Computed values

alpha-quartz silica [P3221], vacancy-H pair (v(O)–H(i)) by HSE -> net spin moment at charge +1 0 μB, net spin moment at charge -1 0 μB